Computed values

Task: estimate the harmonic transition-state theory on r²SCAN+rVV10//rev-vdW-DF2 result for the reaction CH3CH(CH3)OH* → CH3CH(CH3)O* + H* on Ru(0001) (remark: the same calculation in rev-vdW-DF2 missed its lab check on barriers).
Answer: log10(k$_{1}$/s⁻¹), forward step, T = 200 °C 7.1, log10(k$_{1}$/s⁻¹), forward step, T = 300 °C 8.1, log10(k$_{1}$/s⁻¹), forward step, T = 400 °C 8.8, lg(k$_{rev}$/s⁻¹) at 300 °C, site-normalised, unit coverages 0.0 and log10 of the reactive sticking probability at 300 °C 0.0

Q: What does harmonic transition-state theory on RPBE//rev-vdW-DF2 give for the reaction MoO(C6H6)* → Mo(C6H6)* + O* on Mo(110) precovered with 10.7 O per nm² (1.12 nm² cell) (remark: the layer rearranges into a higher form than its reference, and a lower one may exist; the layer has a lower arrangement that the search missed; the barrier may be far too high, as the path may not begin at the reactant's lowest pose; only an estimate, as no saddle converged; may be too fast, as any rise to the separated fragments isn't counted)?
A: The log10(k$_{1}$/s⁻¹), forward step, T = 200 °C is -6.1, the log10(k$_{1}$/s⁻¹), forward step, T = 300 °C is -2.8 and the log10(k$_{1}$/s⁻¹), forward step, T = 400 °C is -0.5.